crystal	space group	method	result
Cu2O3Rh	C2/m, #12	r²SCAN	calculated band gap 0.00 eV
Mn2SSe	I-42d, #122	r²SCAN+rVV10	net moment 0.00 μB per atom
H3Na2Pd	Cmmm, #65	HSE06	volume 14.7 Å³ per atom
Al4LaLu	F-43m, #216	r²SCAN	energy of formation -0.49 eV per atom
BiMnO5V	P-1, #2	r²SCAN+U	density 5.80 g/cm³; energy above competing phases -35 meV/atom
BCl7S	R3m, #160	HSE06	calculated least direct gap 3.38 eV
La2MnO6Pt	P2_1/c, #14	r²SCAN+U	density 8.00 g/cm³; energy above competing phases 35 meV/atom
Fe5O14Ti3	Cm, #8	r²SCAN+U	density 4.30 g/cm³; energy above competing phases 55 meV/atom
Na2PtSe2	C2/m, #12	r²SCAN+rVV10	lowest optical vibration at Γ 77 cm⁻¹; highest vibration at Γ, without the longitudinal shift 235 cm⁻¹
Hf3N5OTa	P1, #1	HSE06	net moment 0.00 μB per atom
F8MnV	C2/m, #12	r²SCAN+U	energy of formation -2.69 eV per atom
FeO4Pt	Cmmm, #65	r²SCAN	calculated band gap 0.00 eV